Computed values

r2SCAN meta-GGA run on TiVS3 (P2_1/m) finished: a-axis lattice constant = 6.025 Å, b lattice parameter = 3.324 Å, unit-cell parameter c = 8.563 Å
DFT (PBEsol) run on ScZrRuIn (P4mm) (remark: without LO-TO splitting) finished: top zone-centre optical mode = 265 cm⁻¹
DFT (PBEsol) run on Ti2VSi6(0 0 1) slab (C222), t_film = 6.5 Å finished: vacuum work function = 3.73 eV
HSE06 hybrid DFT run on Ca2Nb2O7 (calcium pyroniobate) (C2/m), (1 1 0) facet, t_film = 10.9 Å finished: computed band gap = 5.62 eV [experiment: bulk Ca2Nb2O7 (phase not stated): band gap = 4.3 eV (powder)]